First-principles data

Formula & Symmetry & Case & Theory & Result \\
\hline
ZnInAlTiN$_4$ & Pc & - & DFT (r2SCAN) & formation enthalpy -0.94 eV/atom \\
FeRh$_2$Zn & I4/mmm & neutral Fe-site vacancy (V$_{Fe}$), μ_Fe at the Fe-rich limit & DFT (r2SCAN) & defect formation enthalpy ΔH$_f$ 2.84 eV \\
RbMg6(BF4)F12 & P21/m & - & DFT (r2SCAN) & elongation of the Wulff shape 1.59; degree of flatness of the equilibrium particle shape 3.79; dominant facet family's share of the equilibrium crystal shape (ECS) area 71 %; surface energy weighted by Wulff facet area fractions 0.27 J/m2; ΔE$_f$ (5 nm particle) -3.608 eV/atom \\
Zr$_2$W$_3$Os(02-21) surface & R-3m & - & DFT (r2SCAN) & surface energy σ 3.00 J/m2 \\
Cd$_2$In$_2$Se$_5$ & Pm & - & hybrid DFT (HSE06) & calculated smallest direct gap 1.25 eV \\
Ti$_2$O$_3$F$_2$(001) surface & Cmmm & - & r²SCAN+U+rVV10 & ionization potential (IP) 9.03 eV \\
CaLuCuS$_3$ & Pnma & - & DFT (r2SCAN) & density 5.20 g cm⁻³; energy above the lowest-energy combination of other phases -11 meV/atom; energy of cohesion 5.06 eV/atom \\
W$_3$Zn$_5$Al$_{10}$ & P321 & - & r²SCAN+rVV10 & incompressibility 127 GPa \\
Ni$_8$HgCdZn$_5$Al$_2$ & I4mm & - & DFT (r2SCAN) & average volume per atom 12.6 Å^3/atom \\
ZnVReO7 & P-3 & - & r²SCAN+rVV10 & average volume per atom 12.4 Å^3/atom \\
Zr$_3$Si$_2$C$_2$(10-13) surface & P-3m1 & - & DFT (PBEsol) & surface energy σ 1.76 J/m2 \\
Gd$_2$MgZrO$_6$ & Ibca & - & hybrid DFT (HSE06) & optical permittivity ε$_{opt}$ 3.73; min ω$_{opt}$(Γ) 79 cm⁻¹; ω$_{max}$(Γ) with LO–TO splitting 673 cm⁻¹ \\